Calculated properties

At the HSE06 on r2SCAN geometries level, a Zn atom (bonded to 4 O; 2.92 Å from the defect) at interstitial H (charge -1; as a hydroxyl; nearest metals Zn at 2.5 Å, Zn at 2.6 Å, Zn at 2.7 Å, Zn at 2.8 Å and Zn at 2.9 Å) in amorphous Ga-Zn oxide (Ga:Zn = 1:5) (remark: such values missed their lab check; a learned potential made the glass; metals trap two of the electrons, and in HSE06 such forms are almost never as stable as charge +1; includes a lasting rearrangement of the glass) shows a ⁶⁷Zn NMR quadrupolar coupling parameter C_Q of 16.5 MHz. According to HSE06 on r2SCAN geometries, a Zn atom (bonded to 4 O; 3.83 Å from the defect) at interstitial H (charge +1; as a hydroxyl; nearest metals Ga at 2.4 Å, Zn at 2.6 Å, Ga at 2.7 Å, Zn at 2.9 Å and Ga at 3.1 Å) in amorphous Ga-Zn-O with Ga:Zn = 1:1 (remark: such values missed their lab check; a learned potential made the glass) has a ⁶⁷Zn NMR quadrupolar coupling parameter C_Q of 26.6 MHz. At the LAK on r2SCAN geometries level, a Zn atom (bonded to 4 O; 3.45 Å from the defect) at an O vacancy (charge +2; the missing O was bonded to 4 Zn; nearest metals Zn at 2.1 Å, Zn at 2.4 Å, Zn at 2.5 Å, Zn at 3.1 Å and Zn at 3.2 Å) in amorphous In-Zn-O with In:Zn = 1:5 (remark: such values missed their lab check; a learned potential made the glass; includes a lasting rearrangement of the glass) shows a ⁶⁷Zn NMR quadrupolar coupling parameter C_Q of -14.8 MHz. According to DFT-r2SCAN, a Zn atom (bonded to 4 O; 3.55 Å from the defect) at an O vacancy holding one H (charge -1; as H on metal; the missing O was bonded to 2 In and 2 Zn; nearest metals In at 1.9 Å, Zn at 2.1 Å, Zn at 2.1 Å, In at 2.2 Å and Zn at 3.5 Å) in amorphous In-Zn-O with In:Zn = 1:2 (remark: such values missed their lab check; a learned potential made the glass; it may ionize in a larger cell; metals trap two of the electrons, and in HSE06 such forms are almost never as stable as charge +1) has a ⁶⁷Zn NMR quadrupolar coupling parameter C_Q of 21.0 MHz and an EFG asymmetry parameter η of 0.53. According to r2SCAN with semicore states, a Zn atom (bonded to 4 O at 1.93 to 2.10 Å) in amorphous Ga-Zn oxide (Ga:Zn = 1:2) (defect-free, quenched sample 3) (remark: such values missed their lab check; a learned potential made the glass) has a ⁶⁷Zn NMR quadrupolar coupling parameter C_Q of 21.4 MHz.